Simulation summary

HSE06 predicts that an In vacancy adjacent to P on the In site in InP (charge 0, spin 1/2, about Cs symmetry, nucleus: P with 4 P at 2.18 to 2.27 Å, part of the defect, 6.6 Å from the atom with the most spin) (remark: a lower, rearranged state exists; the isotropic part lacks core polarization) has a ³¹P isotropic hyperfine interaction a_iso of -2.57 MHz and a dipolar ³¹P hyperfine coupling T (A∥ = A_iso + 2T) of 0.32 MHz.